DFT results

* tetragonal B1 Nb1 V1 (space group #139), (001) surface plane, 13.0 Å film: r2SCAN+D3(BJ) N(E) within ~0.2 eV of E<sub>F</sub> 0.699 states/eV per atom